Computed values

crystal; space group; theory; elastic tensor component C44 [GPa]; Voigt-Reuss-Hill Poisson ratio ν_VRH; aggregate compressional wave velocity VP [km/s]; polycrystalline transverse sound velocity [km/s]; θD from elastic constants [K]
LaTiCu2Ni2; P-3m1; PET-OMat-S (machine-learned potential); 9.79; 0.434; 3.925; 1.336; 177.3